Simulation summary

According to hybrid DFT (HSE06), MnFeTi2O6 (R3) has a calculated min. direct gap of 2.32 eV, a ρ of 4.77 g/cc and an energy above the lowest-energy combination of other phases of 37 meV/atom.